DFT results

Task: estimate the HISS result for a single oxygen vacancy flanked by 2 N that substitute for 2 O, near the interface of amorphous HfO$_{2}$ on amorphous SiO$_{2}$ (z = 1.2 Å into amorphous HfO$_{2}$, with z = 0 at interface 1) (remark: one site in one model; a metastable level in HSE06; a nearby site is lower; a lower state of another sort isn't counted; the same calculation in HSE06 missed its lab check).
Answer: transition level above valence band of amorphous HfO2 (+1/0) 2.25 eV